DFT results

β-Si3N4(0001) with 6.0 NH2 and 6.0 NH per nm², reaction N-H* + InCp → N-In* + CpH (first ligand exchange), 1.50 nm² cell by rev-vdW-DF2//r2SCAN+rVV10 (remark: not checked against measurements) => reactant E<sub>ad</sub> (negative for exothermic adsorption) -0.38 eV, ΔE from infinitely separated reactants to infinitely separated products 0.89 eV, reaction energy from separated reactants to separated products at the most favorable site found 0.82 eV, relative energy of the adsorbed product state before desorption (separated reactants = 0) 0.49 eV, gaseous product desorption energy 0.39 eV
α-cristobalite SiO2(101) with 4.9 single silanols per nm², reaction O-H* + Ge2H6 → O-GeH3* + GeH4 (first ligand exchange; GeH3 = germyl), 1.63 nm² cell by RPBE//r2SCAN+rVV10 (remark: not checked against measurements) => reactant E<sub>ad</sub> (negative for exothermic adsorption) 0.27 eV, ΔE from infinitely separated reactants to infinitely separated products 0.22 eV, reaction energy from separated reactants to separated products at the most favorable site found 0.18 eV, relative energy of the adsorbed product state before desorption (separated reactants = 0) 0.34 eV, gaseous product desorption energy -0.12 eV
H/Ge(110) at a coverage of one H on every top-layer Ge atom, etch step (*Ge)(*GeH)2Ge• + CF3I(g) → (*Ge)(*GeH)2GeI + CF3(g) (the dangling bond taking I from CF3I), 1.36 nm² cell by r2SCAN+rVV10 (remark: not checked against measurements) => initial-state adsorption energy E<sub>ad</sub> (negative for binding) -0.27 eV, relative energy of the separated products (separated reactants = 0) -0.39 eV, relative energy of the adsorbed product state (separated reactants = 0) -0.57 eV, desorption energy of the gas-phase product 0.17 eV
H-passivated Si(100)-(2×1), each dimer atom bonded to one H, reaction Si-H* + V(NMe2)4 → Si-V(NMe2)3* + HNMe2 (ligand exchange on a hydrogen-ended surface), 1.18 nm² cell by HSE06-D3(BJ)//r2SCAN+rVV10 with a ωB97M-V cluster correction (remark: not checked against measurements) => pre-reaction adsorption energy, negative when bound -0.77 eV, reaction energy after desorption of the gaseous product, relative to the separated reactants -0.30 eV, energy change from separated reactants to products still adsorbed on the surface -0.21 eV, product desorption energy -0.09 eV